{"formula": "orthorhombic HfO2", "sg": "Pca21", "case": "Al-vacancy pair (Al_Hf–V_O), charge +2, spin 1/2, on the O site with 4 Hf at a mean 2.18 Å, about C1 symmetry, nucleus: Hf with 7 O at 2.05 to 2.28 Å, 3.7 Å from the atom with the most spin", "xc": "PBEsol on HSE06 geometries", "remark": "the electron may be partly the host's own", "Voronoi spin population of the atom [electrons]": 0.000}